First-principles data

Within DFT-r2SCAN, antipolar orthorhombic (Pbca) Hf0.25Zr0.75O2 with Y on 12.5% of the cation sites and compensating vacancies on 3.12% of the O sites (stress-free, one quasi-random Zr21Hf7Y4O62 cell) (remark: not checked against measurements) is found to have a calculated electronic band gap (counting any defect levels) of 4.21 eV. a bilayer of GaSe-type GaInS2 (S-In-Ga-S from the bottom) on ZrS2 in AbC AccA stacking (stacking notation starts at the bottom, capitals mark anions, common in-plane lattice imposed on the layers) was studied in HSE06 on r2SCAN+rVV10 geometries (remark: not checked against measurements), where its calculated electronic band gap equals 1.90 eV. Within r2SCAN+rVV10, antipolar Pbca-Hf0.5Zr0.5O2 with 6.25% of the host cations replaced by magnesium and 3.12% of the oxygen sites left vacant to compensate (epitaxially strained to the (111) plane of the polar phase at +2% biaxial strain, in its own lowest-energy orientation, single Hf15Zr15Mg2O62 SQS) (remark: not checked against measurements) is found to have a calculated electronic band gap (counting any defect levels) of 4.07 eV. Within DFT (LDA), Li+Sc co-substituted rocksalt ZnO (cation-site fractions: 16.7% Li, 16.7% Sc) (σ = 0, single SQS configuration, Zn32Li8Sc8O48) (remark: the same calculation in HSE06 missed its lab check) is found to have a calculated electronic band gap (counting any defect levels) of 2.11 eV. wurtzite GaN with Lu on 33.3% of the cation sites ((0001) film at +2% biaxial strain, one quasi-random Ga32Lu16N48 cell) was studied in DFT-PBEsol (remark: the same calculation in HSE06 missed its lab check), where its calculated electronic band gap (counting any defect levels) equals 1.70 eV. TiO2:Er,F (α-PbO2 structure, 1 Er_Ti and 1 F_O per cell of 16 f.u.) (lowest-energy configuration found, zero stress, space group P1) was studied in HSE06 on r2SCAN+rVV10 geometries (remark: not checked against measurements; the α-PbO2-type cell's phonons weren't tested; 4f levels left out), where its calculated electronic band gap equals 4.33 eV. Within HSE06 on r2SCAN+rVV10 geometries, the ZrS2(1L)/In2Te3(1L) stack (polar In2Te3, α-In2Se3 prototype) (commensurate 2×2/√3×√3 heterobilayer, twist angle 30°, strain applied to the polar layer, whose dipole points away from ZrS2 on its 6-fold coordinated face) (remark: not checked against measurements) is found to have a calculated electronic band gap of 0.80 eV. polar Pca2₁ HfO2 containing La on 6.25% of cation sites together with compensating O-site vacancies on 1.56% of O sites (0% biaxially strained (111) film, disorder represented by a single Hf30La2O63 SQS, concerted polarization flip via Pbcm as the oxygens pass between cations from one side of their plane to the other) was studied in HSE06 on r2SCAN+rVV10 geometries, where its calculated electronic band gap (at the transition state) equals 5.02 eV.